Computed values

| Compound | Space group | Case | Theory | Remark | Frequency below which phonons contribute 50% of κ_L [THz] | Phonon mean-free-path threshold below which 50% of heat conduction occurs [nm] |
|---|---|---|---|---|---|---|
| sapphire (aluminum(III) oxide) | - | Ir at the Al position, neutral, 1e20 defects/cm³, 300 K, relaxation-time approximation | PBEsol (partly with r2SCAN force constants) + T-matrix and Boltzmann transport | the same calculation in r2SCAN missed its lab check | 4.9 | 24 |
| zincblende boron monophosphide | F-43m, No. 216 | Si at the B position, charge +1, no free-carrier scattering, 1e20 defects/cm³, 300 K, relaxation-time approximation | PBEsol (partly with r2SCAN force constants) + T-matrix and Boltzmann transport | the same calculation in r2SCAN missed its lab check on dopants that give free carriers | 3.9 | 920 |
| monoclinic hafnium(IV) oxide | - | Li at the Hf position, charge -3, no free-carrier scattering, 1e20 defects/cm³, 300 K, relaxation-time approximation | HSE06 (partly with r2SCAN force constants) + T-matrix and Boltzmann transport | the same calculation in r2SCAN missed its lab check on dopants that give free carriers; the defect's scattering is probably a little low; the host's anharmonic force constants fit less well than usual; rough, as an atom is too loosely held to be harmonic | 2.1 | 29 |
| cubic diamond (carbon) | - | substitutional O impurity, charge -2, no free-carrier scattering, 1e20 defects/cm³, 300 K, relaxation-time approximation | PBEsol (partly with r2SCAN force constants) + T-matrix and Boltzmann transport | the same calculation in r2SCAN missed its lab check on dopants that give free carriers; from a small supercell, whose images affect the defect strongly | 5.3 | 2000 |
| 3C-SiC | F-43m | Mg on C's site, charge +4, Mg relaxed off the site, like an interstitial beside a vacancy, no free-carrier scattering, 1e20 defects/cm³, 300 K, relaxation-time approximation | HSE06 (partly with r2SCAN force constants) + T-matrix and Boltzmann transport | the same calculation in r2SCAN missed its lab check on dopants that give free carriers; the defect's scattering is probably a little low; may not be converged in the phonon mesh; from a small supercell, whose images affect the defect strongly | 1.9 | 3400 |
| beta-trisilicon tetranitride | P6_3/m, No. 176 | Ge at the Si position, neutral, 1e20 defects/cm³, 300 K, relaxation-time approximation | r2SCAN + T-matrix and Boltzmann transport | this method missed its lab check; this method makes the pure crystal's conductivity far too high | 3.2 | 400 |
| zincblende aluminium arsenide | - | Fe at the Al position, neutral, 5 unpaired electrons, 1e20 defects/cm³, 300 K, relaxation-time approximation | HSE06 (partly with r2SCAN force constants) + T-matrix and Boltzmann transport | the same calculation in r2SCAN missed its lab check; leaves out scattering by the defect's spin or reorientation | 1.9 | 280 |
| rutile tin(IV) oxide | - | Sc at the Sn position, charge -1, no free-carrier scattering, 1e20 defects/cm³, 300 K, relaxation-time approximation | HSE06 (partly with r2SCAN force constants) + T-matrix and Boltzmann transport | the same calculation in r2SCAN missed its lab check on dopants that give free carriers; the defect's scattering is probably a little low | 2.8 | 84 |